First-principles data

With transition-state theory on rev-vdW-DF2//r2SCAN+rVV10, we obtain for the reaction Ru(EtCp)* + H2 → RuH* + EtCpH on amorphous SiO2 with 4.1 OH per nm², carrying the product of O-H* + Ru(EtCp)(dmpd) → O-Ru(EtCp)* + Hdmpd (1.45 nm² slab cell, gas phase at 10 Pa) (remark: not checked against measurements; a structure isn't fully relaxed; one patch of a glass that a learned potential made; the precursor's own reaction is doubtful; the reference surface isn't in its lowest form; the reference surface relaxed to a lower form; the slab has a lower form; with estimated vibrations) a Arrhenius activation energy of desorption of the gaseous product (250 °C) of 3.69 eV and a log10 of the rate constant of desorption of the gaseous product in s⁻¹ (250 °C) of -16.3.